Simulation summary

Within r2SCAN+rVV10, the reaction MoOF3* + H2 → MoHOF2* + HF on amorphous HfO₂ with 6.7 OH/nm², functionalized by O-H* + MoOF₄ → O-MoOF₃* + HF (1.19 nm² supercell) (remark: not checked against measurements; an unconfirmed saddle; one patch of a glass that a learned potential made; the precursor's own reaction is doubtful) is found to have an energy barrier with respect to the adsorbed state of 1.06 eV and an ETS − E(separated reactants) of 0.97 eV.
The reaction N-H* + Hf(MeCp)2Me(OMe) → N-Hf(MeCp)2Me* + MeOH (Hf(MeCp)2Me(OMe) = methoxo(methyl)bis(methylcyclopentadienyl)hafnium) on amorphous Si3N4 with 4.3 F and 4.3 NH per nm² (1.16 nm² cell) was studied in HSE06-D3(BJ)//r2SCAN+rVV10 (remark: r2SCAN+rVV10 missed its lab check on barriers; its edge-sharing tetrahedra may be unusually reactive; one patch of a glass that a learned potential made; the slab has a lower form), where its energy barrier with respect to the adsorbed state equals 1.19 eV and its ETS − E(separated reactants) equals 0.01 eV.
The reaction Ru(tmm)(CO)3 → Ru(tmm)(CO)2* + CO* (Ru(tmm)(CO)3 = tricarbonyl(trimethylenemethane)ruthenium) at a full inhibitor layer of butylsilane (bound by SiH3(nBu) → SiC4H11* + ½ H2; 5.6 per nm²) on bare TiN(100) (1.78 nm² cell) was studied in rev-vdW-DF2//r2SCAN+rVV10 (remark: not checked against measurements; from a constrained structure, not a true saddle; its electronic state is in doubt), where its energy barrier with respect to the adsorbed state equals 5.86 eV.
Within optB88-vdW//r2SCAN+rVV10, the reaction Si-H* + RuCp2 → Si-Ru(C5H5)* + CpH (RuCp2 = bis(cyclopentadienyl)ruthenium) on Si(110), with one H on each top Si atom (1.25 nm² cell) (remark: r2SCAN+rVV10 missed its lab check on barriers) is found to have an energy barrier with respect to the adsorbed state of 2.23 eV and an ETS − E(separated reactants) of 1.68 eV.
Within optB88-vdW//r2SCAN+rVV10, the reaction Ge-H* + MoCl5 → Ge-MoCl4* + HCl on Ge(100)-2×1:H, with a single H on every dimer atom (1.28 nm² supercell) (remark: r2SCAN+rVV10 missed its lab check on barriers; an electron probably moves on adsorption) is found to have an energy barrier with respect to the adsorbed state of 0.57 eV.
The reaction F* + MoOCl4 → Cl* + MoOFCl3 on F-terminated amorphous SiO₂ (4.1 F nm⁻²) (1.45 nm² supercell) was studied in r2SCAN+rVV10 (remark: this method missed its lab check on barriers; a higher saddle may lie on the way; one patch of a glass that a learned potential made; the slab has a lower form), where its energy barrier with respect to the adsorbed state equals 1.28 eV and its ETS − E(separated reactants) equals 0.58 eV.
The reaction Mn(EtCp)2 → Mn(EtCp)* + EtCp* (Mn(EtCp)2 = bis(ethylcyclopentadienyl)manganese) on clean Ru(0001) (1.01 nm² supercell) was studied in RPBE//r2SCAN+rVV10 (remark: r2SCAN+rVV10 missed its lab check on barriers; crowded by its periodic images; from a constrained structure, not a true saddle; the adsorbed molecule has a nearly broken bond), where its energy barrier with respect to the adsorbed state equals 0.79 eV.
Within r2SCAN+rVV10, the reaction [C4H9O3P]H* + MoCl5 → [C4H9O3P]MoCl4* + HCl at a full inhibitor layer of butylphosphonic acid (bound by BuPO3H2 → PC4H10O3* + ½ H2; 5.2 per nm²) on clean c-TaN(100), distorted (1.54 nm² supercell) (remark: not checked against measurements; its electronic state is in doubt; the adsorbed precursor is ionized, so this holds only at about one per cell; the ideal slab's distortion is peculiar to this cell) is found to have an energy barrier with respect to the adsorbed state of 2.66 eV.